At the DFT-PBEsol level, Pt1 Si1 Ti1(0 1 0) (space group #62) (slab thickness = 7.6 Å) shows an average nearest-neighbour interatomic distance of 2.448 Å, a film thickness (nucleus to nucleus) of 6.026 Å and a minimum interatomic distance of 2.345 Å.

According to DFT-PBE, a film, in (110) orientation, of Na$_2$Te (sodium telluride) (about 8 Å thick, with lithium in place of the outermost sodium) has an average nearest-neighbour interatomic distance of 3.001 Å, a height difference Δz between the highest and lowest atoms of 4.895 Å and a distance from a substituted site to the nearest host atom in the film of 3.003 Å.

At the DFT-PBEsol level, As2 Ga1 In2 Sb1(11-20) (space group #156) (slab thickness = 6.5 Å) shows an average nearest-neighbour interatomic distance of 2.588 Å, a film thickness (nucleus to nucleus) of 5.219 Å and a minimum interatomic distance of 2.469 Å.

At the DFT-PBEsol level, 4H-silver(0001) (slab thickness = 16.3 Å) shows an average nearest-neighbour interatomic distance of 2.860 Å, a film thickness (nucleus to nucleus) of 13.99 Å and a minimum interatomic distance of 2.858 Å.

At the DFT-PBEsol level, the (0 0 1) surface plane of carobbiite (potassium fluoride) (slab thickness = 21.3 Å) shows an average nearest-neighbour interatomic distance of 2.636 Å, a film thickness (nucleus to nucleus) of 18.56 Å and a minimum interatomic distance of 2.620 Å.

At the DFT-PBEsol level, Pd1 Pt1 Se4(0 1 0) (space group #14) (slab thickness = 5.9 Å) shows an average nearest-neighbour interatomic distance of 2.374 Å, a film thickness (nucleus to nucleus) of 4.651 Å and a minimum interatomic distance of 2.369 Å.

At the DFT-PBEsol level, the (110) surface of RuIr (space group P4/mmm) (9.5 Å film) shows an average nearest-neighbour interatomic distance of 2.619 Å, a film thickness (nucleus to nucleus) of 7.472 Å and a minimum interatomic distance of 2.594 Å.

According to PBE+D3(BJ), a free-standing 2D crystal of 1T-tin diselenide (space group #164) (4L) has an average nearest-neighbour interatomic distance of 2.731 Å, a height difference Δz between the highest and lowest atoms of 21.24 Å and a mean interlayer distance of 6.017 Å.

At the PBE+D3(BJ) level, a free-standing 2D crystal of 3R-molybdenum disulphide (space group #160) (5L) shows an average nearest-neighbour interatomic distance of 2.400 Å, a height difference Δz between the highest and lowest atoms of 27.18 Å and a mean interlayer distance of 6.011 Å.

According to DFT-PBE, the (0 1 0) surface plane of BiSb (bismuth antimonide) (space group #11) (slab thickness = 11.2 Å) has an average nearest-neighbour interatomic distance of 2.914 Å, a film thickness (nucleus to nucleus) of 8.961 Å and a minimum interatomic distance of 2.854 Å.

According to PBE+D3(BJ), a free-standing 2D crystal of As$_2$Te$_3$ (arsenic tritelluride) (space group #12) (1L nanosheet) has an average nearest-neighbour interatomic distance of 2.731 Å, a height difference Δz between the highest and lowest atoms of 6.082 Å, a length of lattice vector a of 3.984 Å and a lattice parameter b of 9.909 Å.

According to r2SCAN+D3(BJ), a sheet of Sn2S3Se (space group Cm) (2 layers) has an average nearest-neighbour interatomic distance of 2.592 Å, a height difference Δz between the highest and lowest atoms of 9.131 Å and a mean interlayer distance of 6.055 Å.

At the DFT-PBE level, the (001) surface of B19 MoIr (space group Pmma) (9.7 Å film) shows an average nearest-neighbour interatomic distance of 2.705 Å, a film thickness (nucleus to nucleus) of 7.829 Å and a minimum interatomic distance of 2.689 Å.

At the DFT-PBE level, a film, in (10-10) orientation, of MoC (molybdenum monocarbide) (about 10 Å thick, with phosphorus in place of the outermost carbon) shows an average nearest-neighbour interatomic distance of 2.176 Å, a height difference Δz between the highest and lowest atoms of 10.25 Å and a distance from a substituted site to the nearest host atom in the film of 2.512 Å.

At the PBE+D3(BJ) level, a free-standing 2D crystal of As1 Cd2 I1 (space group #156) (2L) shows an average nearest-neighbour interatomic distance of 2.688 Å, a height difference Δz between the highest and lowest atoms of 11.74 Å and a mean interlayer distance of 7.596 Å.

According to DFT (LDA), C1 N1 Ti2(11-20) (space group #166) (slab thickness = 6.0 Å) has an average nearest-neighbour interatomic distance of 1.985 Å, a film thickness (nucleus to nucleus) of 4.503 Å and a minimum interatomic distance of 1.955 Å.

According to PBE+D3(BJ), a sheet of 2H-TaS2 (space group P63/mmc) (5 layers) has an average nearest-neighbour interatomic distance of 2.469 Å, a height difference Δz between the highest and lowest atoms of 27.19 Å and a mean interlayer distance of 6.011 Å.

According to DFT-PBEsol, a film, in (001) orientation, of TiGe$_2$ (titanium digermanide) (about 11 Å thick, with niobium in place of the outermost titanium) has an average nearest-neighbour interatomic distance of 2.618 Å, a height difference Δz between the highest and lowest atoms of 9.056 Å and a distance from a substituted site to the nearest host atom in the film of 2.555 Å.

At the PBE+D3(BJ) level, a free-standing 2D crystal of S1 Se1 Sn1 (space group #186) (2L) shows an average nearest-neighbour interatomic distance of 2.639 Å, a height difference Δz between the highest and lowest atoms of 8.981 Å and a mean interlayer distance of 5.904 Å.

At the DFT-PBE level, the (010) surface of monoclinic HfO2 (space group P21/c) (7.8 Å film) shows an average nearest-neighbour interatomic distance of 2.020 Å, a film thickness (nucleus to nucleus) of 6.778 Å and a minimum interatomic distance of 1.924 Å.

According to DFT-PBEsol, ordered In$_{0.4}$Ga$_{0.6}$As(11-20) (space group #160) (slab thickness = 4.1 Å) has an average nearest-neighbour interatomic distance of 2.441 Å, a film thickness (nucleus to nucleus) of 2.829 Å and a minimum interatomic distance of 2.395 Å.

At the DFT-PBEsol level, Zr$_2$AlN MAX phase(10-10) (slab thickness = 14.0 Å) shows an average nearest-neighbour interatomic distance of 2.388 Å, a film thickness (nucleus to nucleus) of 12.52 Å and a minimum interatomic distance of 2.180 Å.

At the DFT-PBE level, the (11-20) surface of GaInN2 (space group R-3m) (9.5 Å film) shows an average nearest-neighbour interatomic distance of 2.043 Å, a film thickness (nucleus to nucleus) of 8.578 Å and a minimum interatomic distance of 1.931 Å.

At the DFT-PBEsol level, C1 O2 Ti2(1 0 0) (space group #119) (slab thickness = 4.9 Å) shows an average nearest-neighbour interatomic distance of 1.916 Å, a film thickness (nucleus to nucleus) of 4.544 Å and a minimum interatomic distance of 1.803 Å.